Calculated properties

With r²SCAN molecular dynamics, we obtain for the recoil ejection of SiF from the surface of reconstructed F-terminated amorphous SiO₂ (23.14 eV recoil of SiF as a whole along the outward surface normal, 3 Si-O bonds to the surface, Si 1.22 Å below the highest atom, 1.45 nm² cell, 0 K, single trajectory, departing fragment = kicked atoms plus any ligands still attached, minus any atoms that broke away) (remark: a learned potential made the glass) a rise of the leaving fragment at t = 5.57 fs of 0.53 Å, a rise of the leaving fragment at t = 11.29 fs of 1.02 Å, a rise of the leaving fragment at t = 18.46 fs of 1.53 Å, a rise of the leaving fragment at t = 26.48 fs of 2.01 Å, a rise of the leaving fragment at t = 37.3 fs of 2.53 Å and a rise of the leaving fragment at t = 50.9 fs of 3.02 Å. With r²SCAN molecular dynamics, we obtain for the recoil ejection of HfF from the surface of reconstructed F-terminated amorphous HfO₂ (one trajectory at a recoil energy of 26.12 eV, collective outward-normal kick to HfF including bridging ligands, 4 Hf-O, 2 Hf-F and 1 F-Hf surface bonds, Hf 3.49 Å below the highest atom, 1.19 nm² cell, 0 K, departing species defined as the kicked atoms and any ligands hanging on them, excluding any that split off) (remark: a learned potential made the glass) a rise of the leaving fragment at t = 10.21 fs of 0.51 Å, a rise of the leaving fragment at t = 21.59 fs of 1.03 Å, a rise of the leaving fragment at t = 33.96 fs of 1.54 Å, a rise of the leaving fragment at t = 47.51 fs of 2.04 Å, a rise of the leaving fragment at t = 60.82 fs of 2.51 Å and a rise of the leaving fragment at t = 77.79 fs of 3.02 Å. Calculations on the recoil ejection of Ge from the surface of bare buckled-dimer Ge(100)-p(2×2) + O (1.6 nm⁻²) (kick along the outward normal to the Ge atom, which has 3 Ge-Ge and 2 Ge-O bonds to the surface and lies 0.82 Å below the highest atom, 1.28 nm² cell at 0 K, one trajectory after a recoil of 5.984 eV, the departing fragment being the kicked atoms with any ligands that hung on them, less any that have broken away) with r²SCAN molecular dynamics yield a rise of the leaving fragment at t = 146.99 fs of 3.51 Å, a rise of the leaving fragment at t = 197.99 fs of 4.01 Å and a rise of the leaving fragment at t = 257.98 fs of 4.51 Å. Calculations on the recoil ejection of MoCl from the surface of Cl-doped ML MoS₂, 8.6 nm⁻² of Cl on S sites (one trajectory at a recoil energy of 12.84 eV, collective outward-normal kick to MoCl including bridging ligands, 3 Mo-S, 2 Mo-Cl and 2 Cl-Mo surface bonds, Mo 1.97 Å below the highest atom, 1.40 nm² cell, 0 K, departing species defined as the kicked atoms and any ligands hanging on them, excluding any that split off) with r²SCAN molecular dynamics yield a rise of the leaving fragment at t = 13.7 fs of 0.56 Å, a rise of the leaving fragment at t = 27.91 fs of 1.03 Å, a rise of the leaving fragment at t = 47.71 fs of 1.53 Å, a rise of the leaving fragment at t = 68.32 fs of 2.02 Å, a rise of the leaving fragment at t = 92.84 fs of 2.56 Å and a rise of the leaving fragment at t = 117.77 fs of 3.04 Å. With r²SCAN molecular dynamics, we obtain for the recoil ejection of ZnBr from the surface of rearranged amorphous InGaZnO₄ with OH, then modified by replacing OH with Br (6.9 per nm²) (kick along the outward normal to the group ZnBr as a whole with ligands that it shared with its neighbours, which has 2 Zn-O, 1 Zn-Br, 1 Br-In and 1 Br-Zn bonds to the surface and whose Zn lies 1.66 Å below the highest atom, 1.16 nm² cell at 0 K, one trajectory after a recoil of 4.775 eV, the departing fragment being the kicked atoms with any ligands that hung on them, less any that have broken away) (remark: may be off, as the trajectory didn't conserve energy well; a learned potential made the glass) a rise of the leaving fragment at t = 218.04 fs of 3.52 Å, a rise of the leaving fragment at t = 269.03 fs of 4.02 Å, a rise of the leaving fragment at t = 326.03 fs of 4.52 Å, a rise of the leaving fragment at t = 371.03 fs of 5.01 Å, a rise of the leaving fragment at t = 449.03 fs of 5.52 Å and a rise of the leaving fragment at t = 524.03 fs of 6.02 Å. Calculations on the recoil ejection of AlO from the surface of aluminum (111) (clean starting surface, added oxygen coverage 7.3 nm⁻²) (AlO with its shared ligands kicked outward normal to the surface, its Al bonded to 8 surface Al and 1 surface O atoms, its O atoms making 2 bonds to surface Al, Al 0.70 Å under the uppermost atom, 0.83 nm², 0 K, one run at 11.66 eV recoil, fragment being the kicked atoms carrying any ligands that held on, minus any that split away) with r²SCAN molecular dynamics yield a rise of the leaving fragment at t = 7.49 fs of 0.53 Å, a rise of the leaving fragment at t = 15.02 fs of 1.04 Å, a rise of the leaving fragment at t = 22.64 fs of 1.50 Å, a rise of the leaving fragment at t = 32.08 fs of 2.01 Å, a rise of the leaving fragment at t = 43.81 fs of 2.56 Å and a rise of the leaving fragment at t = 56.53 fs of 3.05 Å. Calculations on the recoil ejection of Cu from the surface of copper (110) (clean starting surface, added chlorine coverage 11.2 nm⁻²) (kick along the outward normal to the Cu atom, which has 3 Cu-Cu and 3 Cu-Cl bonds to the surface and lies 0.84 Å below the highest atom, 0.72 nm² cell at 0 K, one trajectory after a recoil of 4.862 eV, the departing fragment being the kicked atoms with any ligands that hung on them, less any that have broken away) with r²SCAN molecular dynamics yield a rise of the leaving fragment at t = 155.77 fs of 3.52 Å, a rise of the leaving fragment at t = 200.43 fs of 4.00 Å and a rise of the leaving fragment at t = 262.94 fs of 4.50 Å.